Computed values

low-density amorphous InGaZnO4 (5.24 g/cm³), O atom (neighbours Ga at 1.79 Å (which has 4 O), Ga at 1.82 Å (3 O), Zn at 1.96 Å (4 O); 2.84 Å from the defect) at an O vacancy (charge +1; the missing O was bonded to 1 Ga and 2 Zn; nearest metals Ga at 1.9 Å, Zn at 2.3 Å, Zn at 2.3 Å, Zn at 3.1 Å and In at 3.7 Å) | LAK on r2SCAN geometries (remark: a learned potential made the glass; this form is never the stable one in HSE06) | atomic s spin population ρ_s in the PAW sphere: 0.008 electrons | p contribution to the atom's net spin in its projector augmented-wave (PAW) sphere: 0.055 electrons